Simulation summary

With rev-vdW-DF2, we obtain for an ordered monolayer of the carboxylic acid C13H26O2 (R-COOH → RCOO* + ½ H2, R = dodecyl) on bare (0001)-oriented cobalt surface (molecular coverage 3.81 nm⁻², 1 per periodic cell) (remark: this kind of calculation missed its lab check; such tilts were far too large) a chain tilt θ$_t$ away from the perpendicular to the surface of 46 deg.

Calculations on the gas-phase ion-pair formation e⁻ + SiMe2(NEtMe) → SiMe(NEtMe)⁺ + CH3⁻ + e⁻ with CCSD(T)//ωB97X-D3(BJ) (remark: not checked against measurements) yield a reaction threshold energy from thermochemistry at 0 K of 9.45 eV.

Calculations on F$_{i}$ in monoclinic ZrO$_2$ (total magnetic moment 2 μB for q = +1 and 1 μB for q = 0, metastable configuration at q = 0) with DFT (r2SCAN) (remark: the same atoms are lower as another defect; the host also self-traps holes; from an extrapolated curve; such barriers missed their lab check, and real ones can be far lower) yield a classical activation energy for hole capture at charge 0, from the CC diagram of 0.25 eV and a Marcus-theory energy barrier to hole capture, initial charge 0 of 0.26 eV.

Calculations on an adlayer of CN on Si-terminated NbSi2(10-12) (1.53 nm² cell) with RPBE//rev-vdW-DF2 (remark: not checked against measurements; the surface itself rearranges; at best metastable in rev-vdW-DF2; may be far too high, as forms that rebuild the surface were set aside) yield an adsorbate formation energy, averaged over all adsorbates at 13.0/nm², with respect to CH$_4$(g), NH$_3$(g) and H$_2$(g) of 3.18 eV.

Calculations on C$_{i}$ in tetragonal GeSi$_3$ (P$\bar{4}$m2) (alloy with an ordered atomic arrangement) with r2SCAN with HSE06 band edges (remark: a lower state may be missing; this method missed its lab check) yield a trap level E$_t$ − E$_v$ (+1/0) of 0.25 eV and a trap depth E$_c$ − E$_t$ (+1/0) of 0.67 eV.

With r2SCAN ΔSCF on r2SCAN+rVV10 geometries, we obtain for a C atom (bonded to H and 2 C; one of 5 alike) of intact adsorbed aniline on amorphous HfO$_2$ with a surface OH density of 6.7 nm⁻² (adsorption density 0.84 nm⁻²) (remark: not checked against measurements; one small patch, and a learned potential made the glass) a core-level C 1s binding-energy shift (relative to C bonded to H and 2 C in gaseous aniline, 1.39 and 1.40 Å from its heavy neighbours) of -0.40 eV, an initial-state part of the C 1s shift (relative to C bonded to H and 2 C in gaseous aniline, 1.39 and 1.40 Å from its heavy neighbours) of 0.66 eV and a final-state (screening) part of the C 1s shift (relative to C bonded to H and 2 C in gaseous aniline, 1.39 and 1.40 Å from its heavy neighbours) of -1.06 eV.

Calculations on a Ga atom (bonded to 5 O; 1.98 Å from the defect) at an O vacancy (charge +2; the missing O was bonded to 3 Ga; nearest metals Ga at 2.0 Å, Ga at 2.1 Å, Ga at 2.5 Å, In at 3.0 Å and Ga at 3.3 Å) in amorphous In-Ga oxide (In:Ga = 1:5) with HSE06 on r2SCAN geometries (remark: such values missed their lab check; a learned potential made the glass) yield a ⁷¹Ga NMR quadrupolar coupling parameter C_Q of -24.9 MHz.

With hybrid DFT (HSE06), we obtain for Al$_{Si}$ in hafnon (HfSiO$_4$) (net magnetization 1 μB (q = 0), 0 μB (q = -1)) (remark: the same atoms are lower as another defect) a ΔQ (0/-1) of 2.91 amu^½ Å and a largest atomic displacement between the 0 and -1 charge states of 0.17 Å.

Calculations on As on Ge's site next to interstitial F in diamond-cubic Ge (Fd-3m) (at the measured lattice, charge 0, atom: Ge with 1 F at 2.02 Å, 3 Ge at 2.45 Å and 1 As at 2.67 Å, 2.0 Å from the defect) with PBEsol ΔSCF on r2SCAN geometries (remark: such values missed their lab check; one k-point can split like atoms by about 0.3 eV) yield a Ge 2p core-level shift (CLS) referenced to the ideal bulk crystal of 0.21 eV.

Calculations on the gas-phase dissociation BH3(py) → BH2(py) + H (py: pyridine) with CCSD(T)//ωB97X-D3(BJ) (remark: not checked against measurements) yield a dissociation energy at 0 K of 3.02 eV.

With DD-PBE0 on HSE06 geometries, we obtain for Fe$_{Al}$ in sapphire (Al$_2$O$_3$) (charge -2, spin 3/2, about C3 symmetry, nucleus: Al with 6 O at 1.83 to 1.99 Å, 3.38 Å from the atom with the most spin, mean of 3 alike) (remark: the isotropic part lacks core polarization) an isotropic hyperfine parameter a for ²⁷Al of 0.27 MHz and a ²⁷Al anisotropic hyperfine constant b (A∥ = a + 2b) of 0.53 MHz.

Calculations on an excess nitrogen atom in a-Ta$_{36}$Si$_{14}$N$_{50}$ (ensemble average over cells, no zero-point contribution) with RPBE on rescaled r2SCAN geometries (remark: not checked against measurements; the glass itself settled at a site, which makes this unsure; a saddle's energy may be too low, if the glass itself settled; a cell of the glass isn't fully settled; exchange with the host's own atoms wasn't searched, and may be easier; for H in metallic glasses such barriers are mostly above the measured ones; a learned potential made the glass) yield a diffusion barrier of 2.61 eV.

With ωB97M-V//ωB97X-D3(BJ), we obtain for gaseous Pt(CO)3(PH3) (name: tricarbonyl(phosphine)platinum) a C(2p) character of the attached electron's orbital after anion fragmentation of 61 %, an O(2p) character of the attached electron's orbital after anion fragmentation of 23 %, a portion of the attached electron's MO in the fragmented anion not spanned by the occupied free-atom shells of 13 % and a spatial extent (rms radius) of the excess-electron orbital in the fragmented anion of 2.5 Å.

Calculations on an isolated system of one neutral sulfur atom and one neutral rhenium atom (for the lowest-energy unrestricted determinant found) with scalar-relativistic r2SCAN yield a number of excess majority-spin electrons at a distance of 1.2 Å of 1, a number of excess majority-spin electrons at a distance of 1.3 Å of 1, a number of excess majority-spin electrons at a distance of 1.4 Å of 1, a number of excess majority-spin electrons at a distance of 1.5 Å of 1, a number of excess majority-spin electrons at a distance of 1.6 Å of 1 and a number of excess majority-spin electrons at a distance of 1.8 Å of 3.

Calculations on the aqueous cleavage of the Si-O bond of Si(OSiH3)F2-OSiH3 (a cluster model of SiO2) by OH⁻ with N(CH3)4⁺ (3 further explicit waters, etchant at 1 mol/L, its parts already together, associative path) with PBE0-D3(BJ)/SMD//B3LYP-D4 (remark: this method missed its lab check) yield a relative Gibbs energy of the pre-reactive complex (25 °C, separated reactants as zero) of 28.7 kJ mol⁻¹, a relative Gibbs energy of TS1 (Si-O bond forming and H transfer, 25 °C, separated reactants taken as zero) of 38.6 kJ mol⁻¹, a ΔG(INT) vs. separated reactants (adduct, 25 °C) of -49.3 kJ mol⁻¹, a Gibbs energy of the Si–O cleavage transition state (TS2) at 25 °C measured from the reactants at infinite separation of 8.8 kJ mol⁻¹ and a Gibbs free energy of the product complex relative to the separated reactants at 25 °C of -43.9 kJ mol⁻¹.

Calculations on Rh(C$_2$H$_4$)F$_5$* → RhF$_5$* + C$_2$H$_4$* on Rh(111) with rev-vdW-DF2 yield a d$_{TS}$(Rh-C), breaking bond of 3.01 Å, a ν$_{imag}$ of the transition state (magnitude, slab frozen) of 126 1/cm, a Bader charge on the adsorbate in the transition state (net) of -1.09 e and a ZPE correction to E$_a$,fwd of -0.11 eV.